r²SCAN predicts that an α-VIr(100) slab has a work function of 4.32 eV.

r²SCAN, from the optical spectrum gives LuC (space group #225) (wavelength: 633, thickness: 10) a conduction-electron plasma energy of 7.18 eV.

r²SCAN+U gives NbMn2P12 (space group C2/c) a min. optical phonon freq. of 149 cm-1.

Boltzmann equation in r²SCAN+U predicts that Tl3Cu2V2O8 (space group P-1) (temperature: 300) has an average phonon linewidth-to-frequency ratio at 300 K from the Boltzmann transport equation with r2SCAN+U of 18.9 %.

r²SCAN gives Cu3AgP8 (space group #1) a shear modulus of elasticity of 37 GPa and a modulus of elasticity in tension of 94 GPa.

HSEsol gives low-temperature argyrodite Cu8GeS6 a net spin moment of 0.00 Bohr magnetons per atom.

r²SCAN+rVV10 gives HfRuIr2Ga2 (space group #164) a shear modulus of elasticity of 94 GPa and a modulus of elasticity in tension of 250 GPa.

a fit to the RPA's screening (on r²SCAN's bands) predicts that Pb3Hf2S7 (space group #36) has a range-separation parameter μ of 1.24 Å⁻¹.

HSE06 with spin-orbit coupling where it matters, at 300 K predicts that Y3AsN4 (space group #160) has a hole density-of-states effective mass (HSE06) of 0.59 mₑ.

r²SCAN gives Mg2FeIrO6 (space group #146) (remark: the magnetic order is undecided) a net spin moment of 0.30 Bohr magnetons per atom.

r²SCAN gives hexagonal antiperovskite Ba3BiN a volume per atom of 34.4 Å³ per atom.

r²SCAN predicts that HfZr5C6 (space group #12) has a ρph(300 K) along the most conductive axis of 17.40 μΩ-cm.